Task: estimate the hybrid DFT (HSE06) result for N on O's site in monoclinic HfO2 (P21/c) (on the O site with 3 Hf neighbours at a mean 2.08 Å, net spin 1 μB at charge +4 and 0 μB at charge +3, in a metastable form at charge +4) (remark: it has rearranged away from the named sites; one charge is never the lowest (negative U); such values missed their lab check).
Answer: luminescence band width at 0 K for capture of an electron by the defect with charge +4 0.58 eV

Task: estimate the DFT (r2SCAN) result for the Ga–vacancy pair in Si (total magnetization (μB): 1 for q = 0, 2 for q = -1) (remark: the spin is unsure; such values missed their lab check).
Answer: luminescence band width at 0 K for capture of an electron by the defect with charge 0 0.11 eV

Q: What does HISS give for a Tc substitutional on Si in 4H-SiC (k configuration on the Si sublattice, M(q = +1) = 2 μ_B, M(q = 0) = 1 μ_B) (remark: such values missed their lab check)?
A: The luminescence band width at 0 K for capture of an electron by the defect with charge +1 is 0.34 eV and the emission FWHM at 0 K for hole capture in charge state 0 is 0.35 eV.